Computed values

According to ωB97M(2) with measured sublimation enthalpies, the reaction WCl6(g) + 3 chd(g) → W(s) + 3 C6H6(g) + 6 HCl(g) (chd: 1,3-cyclohexadiene) (remark: the same calculation in ωB97M-V missed its lab check) has a 298 K reaction enthalpy of -0.50 eV. At the ωB97M(2) with measured sublimation enthalpies level, the reaction Ir(hfac)(CO)2(g) + 1/2 BH3(g) → Ir(s) + 1/2 BH2OC(CF3)(CHC(CF3)(O))(g) + 1/2 Hhfac(g) + 2 CO(g) (Hhfac: hexafluoroacetylacetone (enol), hfac: hexafluoroacetylacetonate) (remark: the same calculation in ωB97M-V missed its lab check) shows a 298 K reaction enthalpy of 0.48 eV.